[DFT-r2SCAN] an O vacancy near the interface of SiO2 on Si(001) (model 2), 2.5 Å into the amorphous SiO2 from interface 1, at a site bonded to 2 Si (remark: one site in one model; one charge is only metastable; the same calculation in HSE06 missed its lab check): trap energy E_T − E_V for the +2/+1 transition, referenced to the Si valence band = -0.76 eV, trap energy E_T − E_V for the +2/0 transition, referenced to the Si valence band = -1.56 eV, trap energy E_T − E_V for the +1/0 transition, referenced to the Si valence band = -2.37 eV